Computed values

Q: What does LDA give for monoclinic Ag2AlMn2S6 in C2/m?
A: The density of states within about 0.4 eV of the Fermi level is 0.415 states/eV per atom, the spin polarisation near the Fermi level is -69.59 % and the largest spin moment on one atom is 2.686 μB.

Q: What does r2SCAN give for a cadmium-on-thallium substitution (CdTl) in orthorhombic AsHgS3Tl in Cmce (25% Cd-doped) (remark: doubtful)?
A: The lattice constant c is 16.61 Å.

Q: What does GLLB-SC give for monoclinic S2SeTeW2 in Cm?
A: The hole mass (harmonic mean over directions) is 1.027 m_e.

Task: estimate the AM05 result for orthorhombic O2Pb in Pnma (remark: doubtful: it includes the strain energy of another functional's geometry).
Answer: formation energy -0.71 eV/atom
Measurements on O2Pb (tetragonal, P42/mnm) find a formation enthalpy of -277.4 kJ/mol (298 K).